OFR2 predicts that CuRu3V2 [No. 123] has an average DOS within approximately ±0.2 eV of the Fermi level of 0.438 states/eV per atom.

PET-OMAD-S (machine-learned potential) predicts that AgCsRbSb [No. 40] has a volume per atom of 38.4 Å3/atom.

HSEsol+SOC predicts that MoPtRuW [No. 40] has a calculated electronic band gap of 0.00 eV.

r2SCAN gives BeHgSe3Zn [No. 44] a lowest zone-center optical phonon frequency (negative if imaginary) of 27.69 cm⁻¹.

r2SCAN predicts that AlLiPdTi [No. 216] (at the lattice parameters of LiZrPdAl) has an avg. NN distance rNN of 2.744 angstrom and an average of the 8 shortest interatomic distances from the Ti site of 2.744 angstrom.

PBEsol gives GaIn3Sc4Sr4 [No. 107] (+2% [110] uniaxial strain) a unit-cell parameter a of 6.999 angstrom, a cell parameter along the c axis of 14.98 angstrom, a crystallographic density Dx of 4.275 g/cm3, an avg. NN distance rNN of 3.009 angstrom, a shortest In–neighbor distance in the first coordination shell of 2.926 angstrom and a largest In–ligand distance in the first coordination shell of 3.671 angstrom.

LDA gives LiRhS2 [No. 164] a lowest zone-center optical phonon frequency (negative if imaginary) of 200.6 cm⁻¹.

PBEsol predicts that BaIn4Bi2 [C2/m] has a lowest zone-center optical phonon frequency (negative if imaginary) of 30.55 cm⁻¹.

PBEsol gives C5Mo2Ta2W [No. 156] (remark: doubtful: the average over energy may be far from the value at the Fermi level itself, and can even change the other way) an average DOS within approximately ±0.2 eV of the Fermi level of 0.418 states/eV per atom.

r2SCAN+rVV10 gives Sn2O3 [R-3] (+1.2% biaxial strain in the (0001) plane) an out-of-plane strain normal to (0001) of -1.287 %.

HSE06 predicts that orthorhombic CsPbBr3 [Pnma] (+1.6% uniaxial strain along [010]) has a calculated direct gap Eg,dir of 3.821 eV.

TASK predicts that TiPdGe [F-43m] has a directionally averaged hole effective mass (harmonic mean) of 0.689 m_0.

PBEsol gives ordered Si0.5Ge0.5 [No. 4] (-1% [100] uniaxial strain) a lowest zone-center optical phonon frequency (negative if imaginary) of 62.27 cm⁻¹, an average electronic part of the relative permittivity of 28.81 and a static refractive index n(0) averaged over directions of 5.367.

HSE06 predicts that In2NTi6 [No. 164] has a formation energy per atom of -0.60 eV atom⁻¹.

r2SCAN gives HfN4TiZn2 [No. 10] a volume per atom of 10.5 Å3/atom.

PBEsol+D3(BJ) gives AgO2Sr [No. 123] a volume per atom of 14.1 Å3/atom.